DFT results

orthorhombic sodium tantalate (space group #62) by r2SCAN meta-GGA → average phonon frequency of the Na atoms 176 1/cm, average phonon frequency of the Ta atoms 177 1/cm, average phonon frequency of the O atoms 425 1/cm
triclinic HgC₃NH₄Cl₂ (space group #2) by r²SCAN+rVV10 → average phonon frequency of the N atoms 708 1/cm, average phonon frequency of the H atoms 1629 1/cm, average phonon frequency of the Hg atoms 67 1/cm, average phonon frequency of the C atoms 834 1/cm, average phonon frequency of the Cl atoms 157 1/cm